Compound; Space group; Functional; States at the Fermi level per eV per atom of its element (Zr 4d); States at the Fermi level per eV per atom of its element (C 2p); States at the Fermi level per eV per atom of its element (Bi 6s); States at the Fermi level per eV per atom of its element (Bi 6p); States at the Fermi level per eV per atom of its element (P 3p)
hexagonal Zr4C2BiP; P-6m2; DFT-r2SCAN; 0.62; 0.10; 0.055; 0.61; 0.14